Simulation summary

Q: What does r2SCAN+rVV10 give for the etch step *MoO + *F → MoOF(g) (the Mo is an adatom, and takes F from the terrace) on Mo(110) with a terrace F coverage of 0.9 nm⁻² (1.12 nm² cell)?
A: The net Bader charge on the reacting F atom at the saddle point is -0.77 e.